Y₁₆Mg₃Rh₄Al (space group R3m) by r²SCAN => average atomic basin volume of yttrium from Bader analysis 22.8 Å3, average atomic basin volume of magnesium from Bader analysis 28.0 Å3, average atomic basin volume of rhodium from Bader analysis 36.4 Å3, average atomic basin volume of aluminum from Bader analysis 48.3 Å3
Gd3Au3Sb4 (space group I-43d) by r²SCAN+rVV10 => average atomic basin volume of gadolinium from Bader analysis 18.1 Å3, average atomic basin volume of gold from Bader analysis 24.6 Å3, average atomic basin volume of antimony from Bader analysis 28.7 Å3
Mg3CoBr8 (space group R-3m) by r²SCAN+U+rVV10 => average atomic basin volume of magnesium from Bader analysis 5.8 Å3, average atomic basin volume of cobalt from Bader analysis 11.6 Å3, average atomic basin volume of bromine from Bader analysis 35.4 Å3
Hg₃(AsO₄)Br (space group P2₁3) by r²SCAN => average atomic basin volume of mercury from Bader analysis 20.6 Å3, average atomic basin volume of arsenic from Bader analysis 7.7 Å3, average atomic basin volume of oxygen from Bader analysis 14.0 Å3, average atomic basin volume of bromine from Bader analysis 29.5 Å3
BaMg₂Au₂Ga₂ (space group R-3m) by r²SCAN => average atomic basin volume of barium from Bader analysis 29.6 Å3, average atomic basin volume of magnesium from Bader analysis 6.8 Å3, average atomic basin volume of gold from Bader analysis 36.2 Å3, average atomic basin volume of gallium from Bader analysis 23.5 Å3
Ni₂Sb (space group P4/nmm) by r²SCAN => average atomic basin volume of nickel from Bader analysis 11.8 Å3, average atomic basin volume of antimony from Bader analysis 19.3 Å3
LiAsSe₂ (space group P1) by r²SCAN => average atomic basin volume of lithium from Bader analysis 4.1 Å3, average atomic basin volume of arsenic from Bader analysis 19.5 Å3, average atomic basin volume of selenium from Bader analysis 33.1 Å3
Sc₄Ni₃Ir (space group Pmmm) by r²SCAN => average atomic basin volume of scandium from Bader analysis 10.5 Å3, average atomic basin volume of nickel from Bader analysis 20.0 Å3, average atomic basin volume of iridium from Bader analysis 25.3 Å3
PuTe₃ (space group Cmcm) by r²SCAN+rVV10 => average atomic basin volume of plutonium from Bader analysis 21.7 Å3, average atomic basin volume of tellurium from Bader analysis 33.4 Å3
Cr₂NiPt₉ (space group P4/mmm) by r²SCAN => average atomic basin volume of chromium from Bader analysis 9.4 Å3, average atomic basin volume of nickel from Bader analysis 10.0 Å3, average atomic basin volume of platinum from Bader analysis 16.4 Å3
PtAu2Sb6 (space group P-31m) by r²SCAN+rVV10 => average atomic basin volume of platinum from Bader analysis 25.7 Å3, average atomic basin volume of gold from Bader analysis 23.5 Å3, average atomic basin volume of antimony from Bader analysis 26.0 Å3
MgRhPd₆ (space group P4/mmm) by r²SCAN => average atomic basin volume of magnesium from Bader analysis 5.3 Å3, average atomic basin volume of rhodium from Bader analysis 14.8 Å3, average atomic basin volume of palladium from Bader analysis 16.6 Å3